Simulation summary

We ran optB88-vdW on the (010) surface of SrYAuSe3 (space group P21/m) (10.2 Å film) and found that its ionization energy is 5.54 eV. We ran HISS+SOC on a sheet of Hf2Sn2PtSe10 (space group Cm) (2 layers) and found that its ionization energy is 6.35 eV. When a free-standing 2D crystal of orthorhombic Ge1 Se1 Te3 Zr1 (space group Cmc21, orthorhombic) (thickness 1 layer) is calculated with r²SCAN+D3(BJ)-ATM, the ionization energy is 5.02 eV. We ran LDA on the (0001) surface plane of hexagonal cadmium monoxide (space group P63/mmc, hexagonal) (film thickness 7.1 Å) and found that its ionization energy is 5.63 eV. When a free-standing 2D crystal of rhombohedral germanium(II) telluride (space group R-3m, rhombohedral) (2L) is calculated with r²SCAN+SOC, the ionization energy is 4.15 eV. We ran HSE06 on the (001) surface plane of monoclinic Au1 K1 S3 (space group C2/c, monoclinic) (film thickness 6.9 Å) and found that its ionization energy is 5.51 eV. We ran rVV10 on a sheet of BiTe2 (space group C2/m) (2 layers) (remark: doubtful) and found that its ionization energy is 4.70 eV. When the (101) surface plane of tetragonal palladium monoselenide (space group P42/mmc, tetragonal) (film thickness 9.5 Å) is calculated with r²SCAN+SOC, the ionization energy is 5.35 eV. We ran LDA on a free-standing 2D crystal of Mo3 S5 Te1 (remark: doubtful) and found that its ionization energy is 5.29 eV. We ran MS-B86bl on the (100) surface plane of tetragonal F3 Li2 Rb1 (space group I4/mmm, tetragonal) (film thickness 5.8 Å) and found that its ionization energy is 6.60 eV. When a free-standing 2D crystal of Ag2 Br6 Ru1 is calculated with HSE06, the ionization energy is 6.79 eV. When a free-standing 2D crystal of triclinic I2 Pd1 Se6 (space group P-1, triclinic) (thickness 1 layer) is calculated with r²SCAN+D3(BJ)-ATM, the ionization energy is 5.76 eV. We ran EV93 on the (001) surface of RbZnI3 (space group C2/m) (5.8 Å film) and found that its ionization energy is 5.80 eV. When a free-standing 2D crystal of trigonal S6 Sn2 Zr1 (space group P-31m, trigonal) (2L) is calculated with LDA, the ionization energy is 6.97 eV. We ran LDA on the (100) surface of CsAlTe2 (space group I4/mcm) (13.5 Å film) and found that its ionization energy is 5.37 eV. When the (001) surface of CaO2 (space group Immm) (9.1 Å film) is calculated with HSEsol, the ionization energy is 4.91 eV.